Simulation summary

| Compound | Case | Functional | Remark | C_Q (e²qQ/h) of ⁷¹Ga [MHz] | Asymmetry parameter η of the electric field gradient tensor |
|---|---|---|---|---|---|
| amorphous InGaZnO4 of low density (5.53 g/cm³) | Ga atom (neighbours O at 1.83, 1.83 and 1.86 Å; H at 1.67 Å; nearest metal In at 3.02 Å; 1.67 Å from the defect) at an O vacancy holding one H (charge +1; as H on metal; the missing O was bonded to 2 In, 1 Ga and 1 Zn; nearest metals Ga at 1.7 Å, Zn at 2.0 Å, In at 2.6 Å, In at 2.9 Å and Ga at 3.2 Å) | HSE06 on r²SCAN geometries | such values missed their lab check; a learned potential made the glass | -16.0 | 0.63 |